Task: estimate the RPBE on r2SCAN+rVV10 geometries result for a tetragonal P4mm BaTiO3(001) ferroelectric capacitor with Ir(001) electrodes under short-circuit boundary conditions (17 cation planes thick, ending in TiO2, fcc Ir strained to fit the film, abrupt single-domain model) (remark: not checked against measurements; carriers spilled into the film in r2SCAN+rVV10, so barriers and fields reflect a pinned band edge, not the interface).
Answer: out-of-plane electric field in the film (negative if it opposes the polarization) -1.9 MV/cm

Task: estimate the RPBE on r2SCAN+rVV10 geometries result for a tetragonal P4mm PbTiO3(001) ferroelectric capacitor with Ir(001) electrodes under short-circuit boundary conditions (17 cation planes thick, ending in TiO2, fcc Ir strained to fit the film, abrupt single-domain model) (remark: not checked against measurements; carriers spilled into the film in r2SCAN+rVV10, so barriers and fields reflect a pinned band edge, not the interface).
Answer: out-of-plane electric field in the film (negative if it opposes the polarization) -2.3 MV/cm

Task: estimate the LDA on r2SCAN+rVV10 geometries result for (001)-oriented polar orthorhombic Hf0.5Zr0.5O2 (space group Pca2_1) between short-circuited (0001)-oriented rhenium electrodes (8 cation monolayers, chemically ordered, hcp Re epitaxially strained to the ferroelectric, atomically sharp interfaces, monodomain, P referenced to the Fm-3m fluorite phase) (remark: not checked against measurements; the electrode is strained by up to 5.5%).
Answer: out-of-plane electric field in the film (negative if it opposes the polarization) 2.9 MV/cm

Task: estimate the PBEsol on r2SCAN+rVV10 geometries result for a w-AlN(0001) capacitor (W(110) electrodes, shorted, V = 0) (single-domain slab with 10 cation planes, bcc tungsten strained to fit it, atomically abrupt interfaces) (remark: not checked against measurements).
Answer: out-of-plane electric field in the film (negative if it opposes the polarization) 3.6 MV/cm

Q: What does TASK on r2SCAN+rVV10 geometries give for (001)-oriented polar orthorhombic Hf0.5Zr0.5O2 (space group Pca2_1) between short-circuited (110)-oriented aluminum electrodes (8 cation layers thick, ordered alloy, fcc Al strained to match the film, abrupt interfaces, single domain, polarization relative to cubic fluorite) (remark: not checked against measurements; the electrode is strained by up to 6.9%; an electrode reconstructed)?
A: The out-of-plane electric field in the film (negative if it opposes the polarization) is 1.9 MV/cm.

Task: estimate the LDA on r2SCAN+rVV10 geometries result for a shorted capacitor of wurtzite Al0.75Y0.25N (0001) between N-ended TaN(111) electrodes (8 cation planes thick, ordered alloy with zigzag chains of the rarer cation, rock-salt TaN strained to fit the film, abrupt single-domain model) (remark: not checked against measurements; the electrode is strained by up to 7.8%; an electrode reconstructed).
Answer: out-of-plane electric field in the film (negative if it opposes the polarization) 1.5 MV/cm

Q: What does RPBE on r2SCAN+rVV10 geometries give for a shorted capacitor of polar (Pca21) Hf0.5Zr0.5O2 (001) between W(001) electrodes (8 cation planes thick, ordered alloy, bcc W strained to fit the film, abrupt single-domain model, polarization counted from cubic fluorite) (remark: not checked against measurements; the electrode is strained by up to 5.2%)?
A: The out-of-plane electric field in the film (negative if it opposes the polarization) is 1.1 MV/cm.

Task: estimate the RPBE on r2SCAN+rVV10 geometries result for a ferroelectric Pca2_1 ZrO2(111) film sandwiched between Mo-terminated MoN(0001) electrodes under short-circuit conditions (6 cation monolayers, single-domain state, abrupt contacts to NiAs-type MoN strained onto the film, P defined relative to centrosymmetric cubic fluorite) (remark: not checked against measurements; the film became distorted at an interface).
Answer: out-of-plane electric field in the film (negative if it opposes the polarization) -1.3 MV/cm

Task: estimate the LDA on r2SCAN+rVV10 geometries result for a w-Al0.67Sc0.33N(0001) capacitor (Au(111) electrodes, shorted, V = 0) (tFE = 8 cation layers, ordered alloy (minority-cation zigzag chains), Au (fcc) strained to the FE, abrupt interfaces, single domain) (remark: not checked against measurements; an electrode reconstructed).
Answer: out-of-plane electric field in the film (negative if it opposes the polarization) -3.7 MV/cm

Task: estimate the r2SCAN+rVV10 result for a shorted capacitor of tetragonal (P4mm) BaTiO3 (001) between RuO2-ended SrRuO3(001) electrodes (17 cation planes thick, ending in BaO, cubic perovskite SrRuO3 strained to fit the film, abrupt single-domain model, with La in place of all the outermost cations at its top interface, polarized away from the top interface) (remark: not checked against measurements; sensitive to spin; a band edge is near the Fermi level in r2SCAN+rVV10, so carriers may spill into the film).
Answer: out-of-plane electric field in the film (negative if it opposes the polarization) -0.7 MV/cm

Task: estimate the PBEsol in Quantum ESPRESSO on r2SCAN+rVV10 geometries result for a shorted thin-film capacitor of wurtzite-structured Al0.67Sc0.33N(0001) with N-terminated ZrN(111) as top and bottom electrodes (idealized single-domain stack with sharp interfaces, film of 8 cation planes with minority cations ordered in zigzag chains, its in-plane lattice imposed on ZrN (NaCl prototype)) (remark: not checked against measurements; an electrode reconstructed).
Answer: out-of-plane electric field in the film (negative if it opposes the polarization) -4.0 MV/cm

Q: What does RPBE on r2SCAN+rVV10 geometries give for a shorted capacitor of tetragonal (P4mm) KNbO3 (001) between TiN(001) electrodes (17 cation planes thick, ending in KO, rock-salt TiN strained to fit the film, abrupt single-domain model, polarity named as it started) (remark: not checked against measurements; the electrode is strained by up to 6.0%; the film lost most of its polarization as it relaxed; carriers spilled into the film in r2SCAN+rVV10, so barriers and fields reflect a pinned band edge, not the interface; rough, as the potential in the film isn't linear)?
A: The out-of-plane electric field in the film (negative if it opposes the polarization) is 0.0 MV/cm.

Task: estimate the TASK on r2SCAN+rVV10 geometries result for a ferroelectric Pca2_1 Hf0.5Zr0.5O2(001) film sandwiched between Ti-terminated TiN(111) electrodes under short-circuit conditions (10 cation monolayers, chemically ordered, rocksalt TiN epitaxially strained to the ferroelectric, atomically sharp interfaces, monodomain, P referenced to the Fm-3m fluorite phase) (remark: not checked against measurements; the film became distorted at an interface).
Answer: out-of-plane electric field in the film (negative if it opposes the polarization) -2.2 MV/cm

Task: estimate the RPBE on r2SCAN+rVV10 geometries result for a shorted thin-film capacitor of wurtzite-structured AlN(0001) with Ti-terminated TiN(111) as top and bottom electrodes (16 cation layers thick, rock-salt TiN strained to match the film, abrupt interfaces, single domain) (remark: not checked against measurements; sensitive to spin).
Answer: out-of-plane electric field in the film (negative if it opposes the polarization) 0.9 MV/cm

Q: What does self-consistent HSE06 on r2SCAN+rVV10 geometries give for a w-Al0.67Sc0.33N(0001) capacitor (Pd(111) electrodes, shorted, V = 0) (tFE = 8 cation layers, ordered alloy (minority-cation zigzag chains), Pd (fcc) strained to the FE, abrupt interfaces, single domain) (remark: not checked against measurements; a hybrid is unreliable in the metal)?
A: The out-of-plane electric field in the film (negative if it opposes the polarization) is -1.6 MV/cm.

Task: estimate the r2SCAN+rVV10 result for a w-Al0.67Sc0.33N(0001) capacitor (V(001) electrodes, shorted, V = 0) (8 cation planes thick, ordered alloy with zigzag chains of the rarer cation, bcc V strained to fit the film, single domain) (remark: not checked against measurements; the electrode is strained by up to 5.4%; an interface reacted; a band edge is near the Fermi level in r2SCAN+rVV10, so carriers may spill into the film).
Answer: out-of-plane electric field in the film (negative if it opposes the polarization) -4.7 MV/cm

Task: estimate the PBEsol on r2SCAN+rVV10 geometries result for a ferroelectric Pca2_1 HfO2(001) film sandwiched between N-terminated NbN(111) electrodes under short-circuit conditions (8-cation-layer film, NaCl-type NbN coherently strained to it, single domain, atomically abrupt interfaces, cubic fluorite as the polarization reference) (remark: not checked against measurements; an electrode reconstructed).
Answer: out-of-plane electric field in the film (negative if it opposes the polarization) 5.3 MV/cm

Q: What does self-consistent HSE06 on r2SCAN+rVV10 geometries give for a shorted thin-film capacitor of wurtzite-structured Al0.67Sc0.33N(0001) with Nb-terminated NbN(111) as top and bottom electrodes (idealized single-domain stack with sharp interfaces, film of 8 cation planes with minority cations ordered in zigzag chains, its in-plane lattice imposed on NbN (NaCl prototype)) (remark: not checked against measurements; the electrode is strained by up to 5.0%; a hybrid is unreliable in the metal)?
A: The out-of-plane electric field in the film (negative if it opposes the polarization) is -4.7 MV/cm.

Task: estimate the RPBE on r2SCAN+rVV10 geometries result for a tetragonal P4mm PbTiO3(001) ferroelectric capacitor with Pd(001) electrodes under short-circuit boundary conditions (17 cation planes thick, ending in TiO2, fcc Pd strained to fit the film, abrupt single-domain model) (remark: not checked against measurements; carriers spilled into the film in r2SCAN+rVV10, so barriers and fields reflect a pinned band edge, not the interface).
Answer: out-of-plane electric field in the film (negative if it opposes the polarization) -3.1 MV/cm

Task: estimate the RPBE on r2SCAN+rVV10 geometries result for a w-AlN(0001) capacitor (Cu(001) electrodes, shorted, V = 0) (8 cation planes in the film, lattice mismatch taken up by straining the fcc copper, sharp-interface monodomain model) (remark: not checked against measurements; the electrode is strained by up to 6.4%).
Answer: out-of-plane electric field in the film (negative if it opposes the polarization) -4.6 MV/cm

Q: What does TASK on r2SCAN+rVV10 geometries give for a w-AlN(0001) capacitor (Nb(110) electrodes, shorted, V = 0) (single-domain slab with 8 cation planes, bcc niobium strained to fit it, atomically abrupt interfaces) (remark: not checked against measurements)?
A: The out-of-plane electric field in the film (negative if it opposes the polarization) is 3.6 MV/cm.

Task: estimate the LDA on r2SCAN+rVV10 geometries result for (001)-oriented polar orthorhombic Hf0.5Zr0.5O2 (space group Pca2_1) between short-circuited (110)-oriented rhodium electrodes (8 cation layers thick, ordered alloy, fcc Rh strained to match the film, abrupt interfaces, single domain, polarization relative to cubic fluorite) (remark: not checked against measurements).
Answer: out-of-plane electric field in the film (negative if it opposes the polarization) 0.6 MV/cm

Task: estimate the TASK on r2SCAN+rVV10 geometries result for (001)-oriented polar orthorhombic ZrO2 (space group Pca2_1) between short-circuited (0001)-oriented rhenium electrodes (8-cation-layer monodomain film, sharp interfaces, hcp Re electrodes strained to the film lattice, P referenced to cubic fluorite) (remark: not checked against measurements; the electrode is strained by up to 6.0%).
Answer: out-of-plane electric field in the film (negative if it opposes the polarization) 3.9 MV/cm

Q: What does r2SCAN+rVV10 give for t-PbTiO3(001) (space group P4mm) between Co-terminated CoAl(001) electrodes in short circuit (PbO-terminated film of 17 cation planes, CoAl electrodes (CsCl structure) coherently strained to the film, sharp interfaces, monodomain) (remark: not checked against measurements; sensitive to spin; carriers spilled into the film in r2SCAN+rVV10, so barriers and fields reflect a pinned band edge, not the interface)?
A: The out-of-plane electric field in the film (negative if it opposes the polarization) is -2.4 MV/cm.

Q: What does r2SCAN+rVV10 give for the Mo(111)/Pca2_1-ZrO2(111)/Mo(111) junction in short circuit (body-centred cubic Mo strained onto a film of 6 cation planes, atomically abrupt contacts, single-domain state, zero of polarisation at cubic fluorite) (remark: not checked against measurements; the electrode is strained by up to 6.8%)?
A: The out-of-plane electric field in the film (negative if it opposes the polarization) is 2.4 MV/cm.

Task: estimate the PBEsol on r2SCAN+rVV10 geometries result for (001)-oriented polar orthorhombic Hf0.5Zr0.5O2 (space group Pca2_1) between short-circuited (0001)-oriented ruthenium electrodes (8 cation monolayers, chemically ordered, hcp Ru epitaxially strained to the ferroelectric, atomically sharp interfaces, monodomain, P referenced to the Fm-3m fluorite phase) (remark: not checked against measurements; the electrode is strained by up to 5.9%).
Answer: out-of-plane electric field in the film (negative if it opposes the polarization) 1.1 MV/cm

Q: What does r2SCAN+rVV10 give for a shorted thin-film capacitor of wurtzite-structured ZnO(0001) with O-terminated RuO2(101) as top and bottom electrodes (8 cation planes thick, rutile RuO2 strained to fit the film, abrupt single-domain model) (remark: not checked against measurements; carriers spilled into the film in r2SCAN+rVV10, so barriers and fields reflect a pinned band edge, not the interface)?
A: The out-of-plane electric field in the film (negative if it opposes the polarization) is -7.2 MV/cm.

Q: What does PBEsol on r2SCAN+rVV10 geometries give for a polar Pca2_1 ZrO2(001) slab between two CoAl(110) electrodes held at the same potential (8 cation monolayers, single-domain state, abrupt contacts to CsCl-type CoAl strained onto the film, P defined relative to centrosymmetric cubic fluorite) (remark: not checked against measurements; the electrode is strained by up to 6.5%; sensitive to spin)?
A: The out-of-plane electric field in the film (negative if it opposes the polarization) is 4.1 MV/cm.

Q: What does LDA on r2SCAN+rVV10 geometries give for a wurtzite-phase AlN (0001) layer between two grounded Ru (0001) contacts (12 cation planes thick, hcp Ru strained to fit the film, abrupt single-domain model) (remark: not checked against measurements; sensitive to the k-mesh)?
A: The out-of-plane electric field in the film (negative if it opposes the polarization) is 0.6 MV/cm.

Task: estimate the LDA on r2SCAN+rVV10 geometries result for a w-Al0.67Sc0.33N(0001) capacitor (Rh(110) electrodes, shorted, V = 0) (tFE = 8 cation layers, ordered alloy (minority-cation zigzag chains), Rh (fcc) strained to the FE, abrupt interfaces, single domain) (remark: not checked against measurements; the electrode is strained by up to 5.0%).
Answer: out-of-plane electric field in the film (negative if it opposes the polarization) -4.8 MV/cm

Task: estimate the PBEsol on r2SCAN+rVV10 geometries result for a w-Al0.67Sc0.33N(0001) capacitor (Pt(111) electrodes, shorted, V = 0) (8 cation planes thick, ordered alloy with zigzag chains of the rarer cation, fcc Pt strained to fit the film, abrupt single-domain model, with 2/3 N added for each outermost cation at its top interface, polarized away from the top interface) (remark: not checked against measurements; an electrode reconstructed).
Answer: out-of-plane electric field in the film (negative if it opposes the polarization) -1.0 MV/cm

Task: estimate the r2SCAN+rVV10 result for a ferroelectric Pca2_1 ZrO2(001) film sandwiched between C-terminated TaC(111) electrodes under short-circuit conditions (8-cation-layer film, NaCl-type TaC coherently strained to it, single domain, atomically abrupt interfaces, cubic fluorite as the polarization reference) (remark: not checked against measurements; an electrode reconstructed).
Answer: out-of-plane electric field in the film (negative if it opposes the polarization) 0.0 MV/cm